Computed values

Compound, Space group, System, Functional, Remark, Result
VSnS4, Imma, "neutral Sn vacancy, 36-atom cell", r2SCAN, -, electronic density of states near the Fermi level (within about 0.4 eV) 0.399 states/eV per atom; spin polarization near E_F 45.62 %; total magnetization of the cell 2.515 μB; largest single-site spin moment (m_max) 1.093 μB
tetragonal In4Sn5, No. 139, "neutral vacancy on the tin sublattice (V_Sn) (next to 8 In and 4 Sn), 27-site supercell", HISS, -, electronic density of states near the Fermi level (within about 0.4 eV) 0.416 states/eV per atom
rhombohedral Hf3NbMo2N6, No. 146, "zirconium substitutional on hafnium (Zr_Hf) (site 3 of 3), site fraction 1/12", r2SCAN, -, electronic density of states near the Fermi level (within about 0.4 eV) 0.271 states/eV per atom
USbTe, P4/nmm, "neutral Sb vacancy, 24-atom cell", PBEsol+SOC, -, electronic density of states near the Fermi level (within about 0.4 eV) 1.914 states/eV per atom; largest single-site spin moment (m_max) 1.986 μB; largest orbital moment magnitude on any atom 2.964 μB
monoclinic CoPt4Ni3Si8, No. 6, "zinc substitutional on platinum (Zn_Pt) (site 1 of 4), site fraction 1/8", PBEsol, -, electronic density of states near the Fermi level (within about 0.4 eV) 0.277 states/eV per atom
cubic SmRh2, No. 227, -, PBEsol+SOC, -, electronic density of states near the Fermi level (within about 0.4 eV) 2.814 states/eV per atom; largest single-site spin moment (m_max) 5.298 μB; largest orbital moment magnitude on any atom 2.075 μB
tetragonal CoPdZn6, No. 123, "gold substitutional on palladium (Au_Pd), site fraction 1/4", PBEsol, -, electronic density of states near the Fermi level (within about 0.4 eV) 0.509 states/eV per atom
CaZrFe4Si4, P4/mmm, "Al substituting for Si (5-fold site), 1 in 16", r2SCAN, doubtful: it relaxed to a cell whose proportions differ from the given one's by over 8%, electronic density of states near the Fermi level (within about 0.4 eV) 0.463 states/eV per atom; spin polarization near E_F -4.40 %; total magnetization of the cell 39.17 μB; largest single-site spin moment (m_max) 2.581 μB
rhombohedral BaRhPd2Ga4, No. 166, "neutral native barium interstitial (Ba_i), 32-site supercell", PBEsol, -, electronic density of states near the Fermi level (within about 0.4 eV) 0.416 states/eV per atom
A15 Nb3Ir, -, "rhodium substitutional on niobium (Rh_Nb), site fraction 1/24", r2SCAN+SOC, -, electronic density of states near the Fermi level (within about 0.4 eV) 0.703 states/eV per atom
tetragonal V3As2, No. 83, "gallium substitutional on arsenic (Ga_As) (8-fold site), site fraction 1/16", r2SCAN, doubtful, electronic density of states near the Fermi level (within about 0.4 eV) 0.549 states/eV per atom; spin polarization near E_F 13.49 %; total magnetization of the cell 7.84 μB; largest single-site spin moment (m_max) 1.940 μB
monoclinic Cu3AgAu4O8, No. 6, -, rev-vdW-DF2, -, electronic density of states near the Fermi level (within about 0.4 eV) 0.405 states/eV per atom; formation energy referenced to the P21/m phases of AgAuO2 and CuAuO2 18.56 meV per atom
LiIrPb2O6, R3, "Bi substituting for Pb (site 2 of 2), 1 in 8", HSE12s, doubtful: the cell isn't fully relaxed, electronic density of states near the Fermi level (within about 0.4 eV) 0.125 states/eV per atom
CaLa3Pt8, R3m, "neutral Pt vacancy (site 2 of 4), 48-atom cell", HSE12s, -, electronic density of states near the Fermi level (within about 0.4 eV) 0.423 states/eV per atom
Nb2AlC MAX phase, -, "bismuth substitutional on niobium (Bi_Nb), site fraction 1/16", HSE12s, -, electronic density of states near the Fermi level (within about 0.4 eV) 0.320 states/eV per atom
RhCo8, I4/mmm, "neutral Co vacancy (next to 11 Co and 1 Rh), 27-atom cell", r2SCAN, -, electronic density of states near the Fermi level (within about 0.4 eV) 0.792 states/eV per atom; spin polarization near E_F -61.73 %; total magnetization of the cell 45.94 μB; largest single-site spin moment (m_max) 2.027 μB